Computed values

PBEsol on HSE06 geometries gives a complex of O on the N site and a vacant N site (O_N–Va_N) in β-N4Si3 in P63/m (charge +1, spin 1/2, on the N site with 3 Si at a mean 1.73 Å and the N site with 3 Si at a mean 1.74 Å, about Cs symmetry, nucleus: N with 3 Si at 1.72 to 1.74 Å, 3.52 Å from the atom with the most spin, mean of 2 alike) (remark: this charge is never the stable one) a ¹⁴N isotropic hyperfine coupling constant of 8.61 MHz, a nitrogen-14 anisotropic hyperfine parameter (A∥ − a)/2 of 1.95 MHz, a quadrupolar coupling constant CQ for nitrogen-14 of -2.15 MHz and a ∫(ρ↑ − ρ↓) dV over the atom's Voronoi cell of 0.039 electrons.